orthorhombic CsTlF2 (space group Amm2, #38) by r2SCAN => average volume per atom 25.4 A^3/atom
InTlCl6 (space group R-3) by DD-r2SCANH => calculated electronic band gap 3.08 eV